First-principles data

compound & symmetry & case & functional & remark & result \\
\hline
AgAlSnS4 & I-4 & - & r²SCAN+D3(BJ)-ATM+SOC & - & volume 23.7 Å³ per atom \\
RuCu$_{2}$Al & F$\bar{4}$3m & - & r2SCAN meta-GGA & - & formation energy -0.18 eV per atom \\
BaAgBiSe3 & P21/m & - & PBEsol+D3(BJ) & doubtful: it includes the strain energy of another functional's geometry & formation energy -0.84 eV per atom \\
Cs2ZrBr5I & I4mm & -0.8% biaxial strain in the (100) plane & r2SCAN meta-GGA & - & lowest optical phonon at the zone centre (negative if imaginary) 23.08 cm⁻¹; mean electronic relative permittivity 3.355; long-wavelength refractive index (mean over directions) 1.832 \\
barium aluminum tantalate (Ba$_{2}$AlTaO$_{6}$) & Fm$\bar{3}$m & - & rSCAN & - & volume 12.6 Å³ per atom \\
Zr$_{2}$InZn$_{6}$ & P6/mmm & - & rev-vdW-DF2 & - & density of states within about 0.2 eV of the Fermi level 0.505 states/eV per atom \\
Pt$_{2}$IBr$_{3}$ & P1 & - & DFT (PBEsol) & - & calculated band gap 1.13 eV \\
Bi1 F6 K1 Rb2 & R3, rhombohedral & - & DFT (PBEsol) & - & formation energy -2.65 eV per atom \\
SrMgZn$_{2}$Al$_{2}$ & P$\bar{3}$m1 & - & MACE-MPA-0 (machine-learned potential) & - & elastic constant C44 23.67 GPa; Poisson's ratio (Hill average) 0.257; longitudinal speed of sound in a polycrystal 4.808 km/s; transverse speed of sound in a polycrystal 2.748 km/s; elastic Debye temperature 326.2 K \\
SrCuTeF & P4/nmm & +2.4% uniaxial strain along [100] & HSE06 hybrid DFT & - & calculated band gap 2.36 eV \\
ScPd2Ag & P4/mmm & - & DFT (PBEsol) & - & elastic constant C13 125.0 GPa; elastic constant C33 218.3 GPa; elastic constant C44 75.11 GPa; Drude plasma energy (mean over directions) 2.530 eV; Drude plasma energy (in the basal plane) 2.610 eV; Drude plasma energy (along c) 2.362 eV \\
Ba$_{2}$TiMnSe$_{6}$ & P$\bar{3}$m1 & +2.25% (0001) biaxial strain, out-of-plane dimension fixed & r²SCAN+SOC & not the ground state & net magnetic moment 0.30 μB per atom \\
BaBi$_{2}$S$_{2}$O$_{4}$ & C2 & - & r²SCAN+D3(BJ) & - & mean electron effective mass 0.35 electron masses \\
SrPd$_{4}$O$_{8}$ & R$\bar{3}$m & - & HSE06 hybrid DFT & - & density of states within about 0.4 eV of the Fermi level 0.576 states/eV per atom \\
RuRh$_{2}$Pt & I$\bar{4}$m2 & - & SevenNet-0 (machine-learned potential) & without LO-TO splitting & highest zone-center phonon frequency 161 cm⁻¹ \\
Pb$_{5}$C$_{3}$Ge$_{2}$ & I$\bar{4}$m2 & - & r2SCAN meta-GGA & without LO-TO splitting & highest zone-center phonon frequency 465 cm⁻¹ \\